First-principles data

1. tetragonal HgO: r2SCAN ΔHf -0.2 eV atom⁻¹ [observed: HgO (red, Pnma): formation enthalpy -91 kJ/mol (298 K)]
2. yttrium hafnium nitride (Y2Hf2N3) (space group R-3m), (10-17)-oriented surface: the study of adsorption in HSE06+D4 (starting from r2SCAN's structures) HSE06+D4 adsorption energy of oxygen -3.581 eV
3. barium manganese titanium oxide (Ba4MnTiO8) (space group Cmmm): r2SCAN+U ΔHf -3.0 eV atom⁻¹
4. FeGeSi30 (space group P1), interstitial Zn: the study of a defect (r2SCAN, against HSE06's band edges) defect formation energy for a midgap Fermi level, minimized over the allowed atomic chemical potentials 1.07 eV, interstitial formation energy at mid-gap (elemental reference) 1.07 eV
5. copper indium gallium sulfide (Cu2InGaS4) (space group I-42m): r2SCAN compression modulus 80 GPa
6. yttrium tantalum nitride (YTa2N4) (space group Cmcm), S_i: r2SCAN net cell magnetic moment change ΔM for one added S atom 0.00 μ_B
7. ordered Hf0.25Ti0.75N (space group Cmmm): r2SCAN ΔHf -1.9 eV atom⁻¹
8. yttrium mercury sulfide (Y7HgS5) (space group Cmcm): r2SCAN+rVV10 ΔHf -1.9 eV atom⁻¹
9. (310)-oriented intermetallic Cr4Re surface (space group I4/m): r2SCAN r²SCAN adsorption energy E_ads of molecularly adsorbed H2O -0.76 eV
10. calcium bismuth scandium oxide (Ca2BiScO6) (space group P2_1/c): HSE06 computed minimum direct band gap 3.93 eV
11. HgZrS2 (space group P-1): vdW-DF3-opt2 volume 25 Å^3/atom
12. intermetallic Ti5Mo3 (space group Pmm2): r2SCAN compression modulus 150 GPa